DFT results

wurtzite AlN, Sc–vacancy complex (Sc(Al)–V(N)), charge -1, spin 1, about Cs symmetry, nucleus: Sc with 3 N at 2.11 to 2.16 Å, part of the defect and with the most spin by DFT-HSE06 (remark: transition-metal guests' couplings missed their lab check; the orbital term is left out, and may be large) → ⁴⁵Sc HFC principal component Aii (smallest by absolute value) 0.62 MHz, middle-magnitude principal ⁴⁵Sc HFCC 9.05 MHz, largest-magnitude principal ⁴⁵Sc HFCC 21.5 MHz, core-polarisation contribution to A_iso(⁴⁵Sc) -38.9 MHz